Computed values

Crystal, System, Functional, Remark, "O 1s core ionization energy (relative to the vacuum level of the surface with no adsorbate, calibrated using one experimental peak) [eV]", Binding energy offset of the oxygen 1s photoemission peak from the substrate's own peak [eV]
α-cristobalite SiO2 (101) with silanol number αOH = 4.9 nm⁻² (single silanols), "O atom (in C2H6InO3; bonded to H and O; accepting 2 H bonds from O, donating an H bond to O) of the adsorbed product of the step O-InMe2* + O3 → O-InMe(CH2-OOOH)* (earlier: InMe3 binds at O-H and loses Me as CH4), at a coverage of 0.61/nm²", HSE06 ΔSCF on r2SCAN+rVV10 geometries, "its lab check passed, but had no case like this; the product may have lower forms", 538.93, 0.98